Computed values

Task: estimate the DFT-LDA result for MgYAl₄(100) in Immm, No. 71 (8.9 Å film).
Answer: density of states within about 0.2 eV of the Fermi level 0.524 states/eV per atom

Task: estimate the DFT (PBEsol) result for a neutral Ni vacancy in Ni2Se3 in R-3c (30-atom cell, Ni-rich).
Answer: formation energy 1.1 eV

Task: estimate the optPBE-vdW result for the neutral point defect Pt_Zr in ZrPt₆Al in P4/mmm, No. 123 (32-atom cell).
Answer: density of states within about 0.4 eV of the Fermi level 0.681 states/eV per atom

Task: estimate the r2SCAN meta-GGA result for the point defect C_N (next to 6 Mo) in TiMoAlN in P3̄m1, No. 164 (1 in 8).
Answer: density of states within about 0.4 eV of the Fermi level 0.539 states/eV per atom